Computed values

| crystal | system | method | remark | result |
|---|---|---|---|---|
| clean (10-10) facet of Ru | reaction MoO2Cl2 → MoOCl2* + O* at a full inhibitor layer of aniline (bound by aniline → C6H6N* + ½ H2; 3.3 per nm²), 0.92 nm² cell, gas at 10 Pa | transition-state theory on optB88-vdW//r²SCAN+rVV10 | not checked against measurements; an unconfirmed saddle; its electronic state is in doubt; r2SCAN+rVV10's magnetism here may be an artefact; the inhibitors move aside, over an unknown barrier; the product can fall back, so it assumes a further step that takes 1 s; with estimated vibrations | log10 of the net rate per site in s⁻¹ at 250 °C, ignoring competing reactions 1.1; log10 of the net rate per site in s⁻¹ at 400 °C, ignoring competing reactions -2.1; log10 of the net rate per site in s⁻¹ at 550 °C, ignoring competing reactions -4.2 |
| amorphous SiO2 with 4.1 OH per nm² | bis(ethylcyclopentadienyl)ruthenium adsorbed on a full inhibitor layer of phenol (bound by phenol + OH* → C6H5O* + H2O; 4.1 per nm²), less one molecule per cell,, 1.45 nm² cell, gas at 10 Pa | transition-state theory on r²SCAN+rVV10 | not checked against measurements; one patch of a glass that a learned potential made; the slab has a lower form; with estimated vibrations | log10(θ) at adsorption-desorption equilibrium for the intact molecule, 250 °C, reactions ignored -6.4 |
| hydroxylated wurtzite ZnO(0001), with 5.6 bridging OH per nm² | reaction Ru(tmm)(CO)3 → RuC7H6O3* (in which the surface's O-H bond parts; Ru(tmm)(CO)3 = tricarbonyl(trimethylenemethane)ruthenium) at a full inhibitor layer of (dimethylamino)trimethylsilane (bound by SiMe3(NMe2) + H* → SiC3H9* + C2H7N; 2.8 per nm²), less one molecule per cell,, 1.44 nm² cell, gas at 10 Pa | transition-state theory on r²SCAN+rVV10 | not checked against measurements; the polar slab has an unscreened field; with estimated vibrations | Arrhenius parameter Ea for the rate constant from the adsorbed state at 250 °C 0.62 eV; lg(A/s⁻¹) for the forward reaction of the adsorbed reactant, T = 250 °C 11.9; log10 k_fwd (k_fwd in s⁻¹, adsorbed reactant) at 250 °C 6.0; lg(rf / s⁻¹) per site, reverse reaction excluded, T = 250 °C -0.2 |
| a-HfO2 slab with 6.7 surface OH per nm² | reaction O-H* + Y(MeCp)3 → O-Y(MeCp)2* + MeCpH (Y(MeCp)3 = tris(methylcyclopentadienyl)yttrium) at a full inhibitor layer of butanethiol (bound by BuSH + OH* → C4H9S* + H2O; 3.3 per nm²), 1.19 nm² cell, gas at 10 Pa | transition-state theory on rev-vdW-DF2//r²SCAN+rVV10 | not checked against measurements; a spectator ligand has slipped on or left its metal; a surface atom is drawn up, over an unknown barrier; an unconfirmed saddle; crowded by its periodic images; one patch of a glass that a learned potential made; the separated products may be too high; with estimated vibrations | log10 of the net rate per site in s⁻¹ at 150 °C, ignoring competing reactions -18.4; log10 of the net rate per site in s⁻¹ at 250 °C, ignoring competing reactions -15.5; log10 of the net rate per site in s⁻¹ at 350 °C, ignoring competing reactions -13.5 |
| bare Cu(110) | MoO2Cl2 adsorbed on a full inhibitor layer of aniline (bound by aniline → C6H6N* + ½ H2; 3.7 per nm²), 1.08 nm² cell, gas at 10 Pa | transition-state theory on optB88-vdW//r²SCAN+rVV10 | not checked against measurements; it binds more strongly between the inhibitors; rates may be too high at low temperature; with estimated vibrations | log10(θ) at adsorption-desorption equilibrium for the intact molecule, 400 °C, reactions ignored -7.5 |
| Ru(0001) surface covered by disordered RuO2 with 3.8 OH/nm² (Ru native-oxide model) | reaction O-H* + Hf(NMe2)4 → O-Hf(NMe2)3* + HNMe2 (Hf(NMe2)4 = tetrakis(dimethylamido)hafnium) at a full inhibitor layer of butanethiol (bound by BuSH + OH* → C4H9S* + H2O; 3.8 per nm²), less one molecule per cell,, 1.57 nm² cell | optB88-vdW//r²SCAN+rVV10 | not checked against measurements; an unconfirmed saddle; its electronic state is in doubt; one patch of a glass that a learned potential made; the reference layer relaxed to a lower form | transition-state energy referenced to the reactants at infinite separation -0.15 eV; transition-state energy difference between the inhibited and uninhibited surfaces (inhibited − uninhibited, each at its best site) 3.07 eV |
| amorphous MoO3 with 4.1 OH per nm² (a model of molybdenum's native oxide) | reaction MoCl5 → MoCl4* + Cl* at a full inhibitor layer of acetic acid (bound by AcOH + OH* → C2H3O2* + H2O; 4.1 per nm²), 1.46 nm² cell, gas at 10 Pa | transition-state theory on HSE06-D3(BJ)//r²SCAN+rVV10 | not checked against measurements; a product has no bond to the surface, and might desorb; a structure isn't fully relaxed; from a constrained structure, not a true saddle; its electronic state is in doubt; may be too low, as electrons probably enter the slab's coarsely sampled conduction band; one patch of a glass that a learned potential made; the product can fall back, so it assumes a further step that takes 1 s; the reference layer relaxed to a lower form; the top may be a constrained point on the way into the layer; with estimated vibrations | log10 of the net rate per site in s⁻¹ at 250 °C, ignoring competing reactions -1.4; log10 of the net rate per site in s⁻¹ at 400 °C, ignoring competing reactions -4.1; log10 of the net rate per site in s⁻¹ at 550 °C, ignoring competing reactions -5.8 |
| bare W(110) | reaction Al(iBu)3 → C12H26Al* + H* (by C-H scission; Al(iBu)3 = triisobutylaluminium) at a full inhibitor layer of (dimethylamino)trimethylsilane (bound by SiMe3(NMe2) → SiC5H14N* + ½ H2; 2.0 per nm²), 1.48 nm² cell, gas at 10 Pa | transition-state theory on r²SCAN+rVV10 | not checked against measurements; assumes that the H is carried off; the inhibitors move aside, over an unknown barrier; with estimated vibrations | log10 of the net rate per site in s⁻¹ at 150 °C, ignoring competing reactions -11.2; log10 of the net rate per site in s⁻¹ at 250 °C, ignoring competing reactions -9.8; log10 of the net rate per site in s⁻¹ at 350 °C, ignoring competing reactions -8.8 |
| a-Si3N4 with 4.3 NH2/nm² and 4.3 NH/nm² | reaction Si(NCO)4 → SiC4N4O4* (in which the surface's Si-N bond parts), 1.16 nm² cell, gas at 10 Pa | transition-state theory on ωB97M-V//r²SCAN+rVV10 | r2SCAN+rVV10 missed its lab check on sticking probabilities; its edge-sharing tetrahedra may be unusually reactive; one patch of a glass that a learned potential made; the adsorbed and transition states count from slightly different forms of the surface; the reference surface relaxed to a lower form; the slab has a lower form; the surface rearranged as it relaxed; with estimated vibrations | log10 k_fwd (k_fwd in s⁻¹, adsorbed reactant) at 250 °C 2.8 |
| amorphous InGaZnO4 with 6.9 OH per nm² | reaction [C6H5N]H* + Ru(EtCp)2 → [C6H5N]Ru(EtCp)* + EtCpH (Ru(EtCp)2 = bis(ethylcyclopentadienyl)ruthenium) at a full inhibitor layer of aniline (bound by aniline + OH* → C6H6N* + H2O; 4.3 per nm²), less one molecule per cell,, 1.16 nm² cell | optB88-vdW//r²SCAN+rVV10 | not checked against measurements; a higher saddle may lie on the way; one patch of a glass that a learned potential made; the slab has a lower form | transition-state energy referenced to the reactants at infinite separation 2.91 eV |
| hydroxylated hexagonal La2O3(0001) (10.0 OH/nm²) | tetrakis(dimethylamido)hafnium adsorbed on a full inhibitor layer of aniline (bound by aniline + OH* → C6H6N* + H2O; 3.3 per nm²), less one molecule per cell,, 1.20 nm² cell, gas at 10 Pa | transition-state theory on optB88-vdW//r²SCAN+rVV10 | not checked against measurements; the slab has a lower form; the surface has many forms, and lower ones may exist; with estimated vibrations | log10(θ) at adsorption-desorption equilibrium for the intact molecule, 250 °C, reactions ignored -5.0 |
| hydrogen-terminated 4H-SiC(0001) surface with one H bonded to each topmost Si | reaction Si-H* + Ru(tmm)(CO)3 → Si-Ru(CO)3(tmm·H)* (Ru(tmm)(CO)3 = tricarbonyl(trimethylenemethane)ruthenium), 0.98 nm² cell | r²SCAN+rVV10 | on the hexagonally stacked one of this polytype's two terraces | H-C distance of the bond formed in the reaction, in the product geometry 1.09 Å; Ru-Si distance of the bond formed in the reaction, in the product geometry 2.70 Å |
| native cobalt oxide, modelled as wurtzite CoO(0001) with 5.7 bridging OH/nm² | reaction Ru(acac)2(CO)2 → Ru(acac)(CO)2* + acac* (Ru(acac)2(CO)2 = bis(acetylacetonato)dicarbonylruthenium), 1.40 nm² cell | optB88-vdW//r²SCAN+rVV10 | not checked against measurements; this method nearly closes the oxide's gap | ΔE, separated reactants → adsorbed products, annealed surface -1.42 eV |
| TiN(100) (clean surface) | reaction InMe3 → C3H8In* + H* (by C-H scission, on the surface's metal atoms; InMe3 = trimethylindium) at a full inhibitor layer of butanethiol (bound by BuSH → C4H9S* + ½ H2; 5.6 per nm²), less one molecule per cell,, 1.78 nm² cell | r²SCAN+rVV10 | not checked against measurements; from a constrained structure, not a true saddle; its electronic state is in doubt; the reference layer relaxed to a lower form | activation barrier from the adsorbed state 2.51 eV |
| m-ZrO2(-111) hydroxylated with 4.5 bridging OH nm⁻² | reaction Ru(tmm)(CO)3 → Ru(tmm)(CO)2* + CO (Ru(tmm)(CO)3 = tricarbonyl(trimethylenemethane)ruthenium) at a full inhibitor layer of ethanol (bound by EtOH + OH* → C2H5O* + H2O; 4.5 per nm²), 1.33 nm² cell, gas at 10 Pa | transition-state theory on rev-vdW-DF2//r²SCAN+rVV10 | not checked against measurements; a higher saddle may lie on the way; from a constrained structure, not a true saddle; the constraint may raise the top; with estimated vibrations | log10 k_fwd (k_fwd in s⁻¹, adsorbed reactant) at 250 °C -20.8 |
| Si(100)-(2×1) surface with one NH2 and one H per dimer and all NH2 groups aligned on one side of the row | reaction Ru(tmm)(CO)3 → Ru(tmm)(CO)2* + CO (Ru(tmm)(CO)3 = tricarbonyl(trimethylenemethane)ruthenium), 1.18 nm² cell, gas at 10 Pa | transition-state theory on optB88-vdW//r²SCAN+rVV10 | r2SCAN+rVV10 missed its lab check on sticking probabilities | Arrhenius parameter Ea for the rate constant from the adsorbed state at 250 °C 1.60 eV; log10 k_fwd (k_fwd in s⁻¹, adsorbed reactant) at 250 °C -2.3; log kb (base 10, backward reaction, s⁻¹) at 250 °C 4.7; log10 of the reactive sticking coefficient at 250 °C -14.3 |
| H-covered Si0.5Ge0.5(100)-(2×1) in which both atoms of every dimer carry one H each | reaction Si-H* + RuCp2 → Si-Ru(C5H5)* + CpH (with further changes of bonds; RuCp2 = bis(cyclopentadienyl)ruthenium), 1.22 nm² cell, gas at 10 Pa | transition-state theory on r²SCAN+rVV10 | this method missed its lab check on sticking probabilities; one random arrangement of the alloy | Arrhenius parameter Ea for the rate constant from the adsorbed state at 250 °C 1.72 eV; lg(A/s⁻¹) for the forward reaction of the adsorbed reactant, T = 250 °C 12.8; log10 k_fwd (k_fwd in s⁻¹, adsorbed reactant) at 250 °C -3.8; log kb (base 10, backward reaction, s⁻¹) at 250 °C 12.2; log10 of the reactive sticking coefficient at 250 °C -15.5 |
| amorphous WO3 with 4.1 OH per nm² (a model of tungsten's native oxide), carrying the product of MoO2(acac)2 → MoO2(acac)* + acac* | reaction MoO2(acac)* + H2 → MoHO2* + Hacac, 1.46 nm² cell | ωB97M-V//r²SCAN+rVV10 | not checked against measurements; one patch of a glass that a learned potential made; the precursor's own reaction is doubtful | activation barrier from the adsorbed state 1.32 eV; transition-state energy referenced to the reactants at infinite separation 1.24 eV; ΔE_rxn (separated reactants → adsorbed products) 0.93 eV |
| clean (111) face of CoSi2 exposing a Si-Co-Si triple layer | reaction aniline → C6H6N* + H* (by C-H scission), 1.10 nm² cell | r²SCAN+rVV10 | this method missed its lab check on barriers | activation barrier from the adsorbed state 0.81 eV; transition-state energy referenced to the reactants at infinite separation -0.49 eV |
| clean (110) facet of Mo | Mo(CO)6 adsorbed on a full inhibitor layer of octylphosphonic acid (bound by OctPO3H2 → PC8H18O3* + ½ H2; 5.9 per nm²), less one molecule per cell,, 1.54 nm² cell | transition-state theory on r²SCAN+rVV10 | not checked against measurements; the reference layer relaxed to a lower form; with estimated vibrations | Arrhenius activation energy for molecular desorption (250 °C) 0.47 eV; log10 of the frequency factor for molecular desorption in s⁻¹ at 250 °C 16.4; base-10 logarithm of the rate constant for desorption of the intact molecule in s⁻¹ at 150 °C 10.8; base-10 logarithm of the rate constant for desorption of the intact molecule in s⁻¹ at 250 °C 11.9; base-10 logarithm of the rate constant for desorption of the intact molecule in s⁻¹ at 350 °C 12.6 |